[r²SCAN+U] K4Np3MoO12 (space group C2/m): average Bader volume of K = 17.6 Å3, average Bader volume of Np = 14.1 Å3, average Bader volume of Mo = 13.0 Å3, average Bader volume of O = 14.4 Å3
[r²SCAN+rVV10] ordered Cd0.875Zn0.125Te (space group #216): average Bader volume of Cd = 24.4 Å3, average Bader volume of Zn = 17.7 Å3, average Bader volume of Te = 43.9 Å3
[r2SCAN] La3Pd2Zn2Si4 (space group Immm): average Bader volume of La = 22.5 Å3, average Bader volume of Pd = 19.2 Å3, average Bader volume of Zn = 19.3 Å3, average Bader volume of Si = 20.3 Å3
[r2SCAN] Th3As2N2 (space group #12): average Bader volume of Th = 21.3 Å3, average Bader volume of As = 32.6 Å3, average Bader volume of N = 14.5 Å3